| crystal | space group | case | functional | remark | formation enthalpy [eV] |
|---|---|---|---|---|---|
| monoclinic Na6Cl5Br | C2/m, #12 | neutral missing sodium atom (next to 1 Br and 5 Cl), 36-atom cell, from the pure elements | DFT-PBEsol | - | 4.77 |
| rhombohedral ordered Ta0.5Nb0.5C | R-3m, #166 | neutral hydrogen at an interstitial site, 28-atom cell, from the pure elements | DFT-PBE | doubtful: it includes the strain energy of another functional's geometry | 1.91 |
| FePdSi4 | R-3m | neutral Si vacancy (7-fold site), 24-atom cell, from the pure elements | AM05 | doubtful: it includes the strain energy of another functional's geometry | 1.67 |
| hexagonal WNbSe4 | P-6m2, #187 | neutral tungsten-on-selenium antisite defect (next to 3 Nb), 24-atom cell, from the pure elements | rVV10 | - | 4.23 |
| Ga2S2Te | I41md | neutral S vacancy, 30-atom cell, from the pure elements | PET-OMat-S (machine-learned potential) | - | 2.11 |
| orthorhombic TiSe | Pnma, #62 | neutral missing selenium atom, 32-atom cell, Se-rich | DFT-PBEsol | - | 4.08 |
| cubic BiNa3 | Fm-3m, #225 | neutral missing sodium atom (next to 4 Bi and 4 Na), 32-atom cell, Bi-rich | DFT-r2SCAN | - | 0.05 |
| wurtzite GaAs | P63mc | neutral Ga-on-As antisite, 36-atom cell, As-rich | DFT-PBEsol | - | 2.52 |
| orthorhombic HfMgB4 | Pmmm, #47 | neutral hydrogen at an interstitial site, 24-atom cell, from the pure elements | DFT-r2SCAN | - | 1.15 |
| CsCl-type HgLi | - | neutral hydrogen at an interstitial site, 32-atom cell, Hg-rich | AM05 | - | 0.59 |
| Sc3NSe3 | P-62m | neutral N vacancy, 28-atom cell, from the pure elements | MACE-MPA-0 (machine-learned potential) | doubtful: it includes the strain energy of another functional's geometry | 1.44 |
| tetragonal GaYN2 | P-4m2, #115 | neutral missing gallium atom, 32-atom cell, from the pure elements | DFT-PBEsol | - | 5.88 |